{"formula": "Li₂PbSnS₂Se₂", "sg": "C2", "case": "substitutional N impurity at the S site, 1 in 8", "xc": "DFT (r2SCAN)", "lattice constant a [Å]": 10.74, "lattice constant b [Å]": 6.719, "lattice constant c [Å]": 6.690, "mean distance from the doped site to its 3 nearest neighbours [Å]": 2.046, "change in volume per atom [%]": -1.264}
{"formula": "Y8GeP3Se4", "sg": "R-3m", "case": "S substituting for P, 1 in 6", "xc": "DFT (r2SCAN)", "lattice constant a [Å]": 8.093, "lattice constant c [Å]": 20.08, "mean distance from the doped site to its 6 nearest neighbours [Å]": 2.826, "change in volume per atom [%]": -0.431}